First-principles data

A N atom occupying a S lattice site (N_S) (site 2 of 2) in molybdenum sulfoselenide (MoSeS) (P-3m1) (1 of 12 replaced) was studied in vdW-DF-cx, where its theoretical energy gap between occupied and unoccupied states equals 0.000 eV.